Simulation summary

[MACE-MPA-0 (machine-learned potential)] Y2ZrN3 in I4/mmm, #139: V/N = 14 Å3/atom
[PET-MAD-S 1.6 (machine-learned potential)] TiRh3 in Pm-3m, -3% uniaxial strain along [111]: E_strained − E_unstrained = 16.60 meV per atom, uniaxial stress σ (positive in tension) = -12.79 GPa